Calculated properties

compound & case & method & remark & result \\
\hline
Mo(CO)* on N-precovered Mo(321), 10.8 N nm⁻² & 1.11 nm² cell & rev-vdW-DF2 & the surface itself rearranges; the layer has a lower arrangement that the search missed; the search may have missed a lower arrangement of the layer & d_min(Mo_ads-Mo_surf) 2.69 angstrom; internal Mo-C bond length of the adsorbate 2.04 angstrom; internal C-O bond length of the adsorbate 1.16 angstrom \\
Mo/N-terminated β-Mo2N(001) with adsorbed MoO(OH)Cl & - & rev-vdW-DF2 & - & d_min(Mo_ads-Mo_surf) 2.57 angstrom; minimum adsorbate–surface Cl–Mo distance 2.49 angstrom; minimum adsorbate–surface O–Mo distance 2.02 angstrom; internal Mo-Cl bond length of the adsorbate 2.79 angstrom; d_max(Mo-O) within the adsorbate 2.06 angstrom; internal O-H bond length of the adsorbate 0.98 angstrom \\
adsorbed Mo[N(CH3)2]3 on the silicon-terminated (110) surface of Mo3Si & - & rev-vdW-DF2 & - & d_min(Mo_ads-Mo_surf) 2.42 angstrom; minimum adsorbate–surface Mo–Si distance 2.52 angstrom; minimum adsorbate–surface N–Mo distance 2.27 angstrom; d_max(Mo-N) within the adsorbate 2.16 angstrom; d_max(C-N) within the adsorbate 1.48 angstrom \\